Computed values

* orthorhombic lanthanum titanium trioxide (001) surface in Pnma, no. 62, 5.5 Å film: SevenNet-l3i5 (machine-learned potential) (remark: doubtful) surface formation energy 0.8 J/m2
* lacunar spinel GaTa<sub>4</sub>Se<sub>8</sub> (001) surface, 15.5 Å film: PET-OMat-S (machine-learned potential) surface formation energy 0.3 J/m2
* beta-MnO2 in P42/mnm, (001) surface, 7.1 Å film: CHGNet 0.3.0 (machine-learned potential) (remark: not the ground state) surface formation energy 1.4 J/m2
* Ti<sub>9</sub>Se<sub>2</sub> (010) surface in Pbam, no. 55, 15.3 Å film: DFT-PBEsol surface formation energy 1.6 J/m2
* Zn<sub>2</sub>SO (010) surface in Cm, no. 8, 5.2 Å film: DFT-PBEsol surface formation energy 0.6 J/m2
* InAlNSb (11-20) surface in P3m1, no. 156, 7.8 Å film: optB88-vdW surface formation energy 0.3 J/m2
* bismuth disulfide (001) surface in C2/m, no. 12, 22.0 Å film: DFT-PBEsol surface formation energy 0.2 J/m2
* RbO<sub>3</sub>Br (11-20) surface in R3m, no. 160, 12.3 Å film: WC (remark: doubtful: it includes the strain energy of another functional's geometry) surface formation energy 0.2 J/m2
* YScInN3 in Imm2, (010) surface, 7.0 Å film: SevenNet-l3i5 (machine-learned potential) surface formation energy 0.9 J/m2
* PdNiGe (100) surface in Pmn2<sub>1</sub>, no. 31, 5.8 Å film: MACE-MPA-0 (machine-learned potential) surface formation energy 1.3 J/m2
* gallium bismuthide (100) surface in P4/nmm, no. 129, 11.7 Å film: LDA (VWN) (remark: doubtful: it includes the strain energy of another functional's geometry) surface formation energy 0.6 J/m2
* cubic silver oxide (111) surface in Pn-3m, no. 224, 8.1 Å film: MACE-MPA-0+D3(BJ) (machine-learned potential) surface formation energy 0.8 J/m2
* ZB gallium arsenide (110) surface, 4.0 Å film: PET-OMat-S (machine-learned potential) surface formation energy 0.4 J/m2 [expt.: surface energy 0.76 J/m² ((110) face, fracture surface energy)]
* IrPtSi<sub>2</sub> (100) surface in Pmn2<sub>1</sub>, no. 31, 7.1 Å film: DFT-r2SCAN surface formation energy 2.1 J/m2
* In<sub>3</sub>PAs<sub>2</sub> (100) surface in Imm2, no. 44, 8.5 Å film: SevenNet-0 (machine-learned potential) surface formation energy 0.4 J/m2
* Cu2ClBr in Pmc21, (010) surface, 13.2 Å film: DFT-PBE (remark: doubtful: it includes the strain energy of another functional's geometry) surface formation energy -0.3 J/m2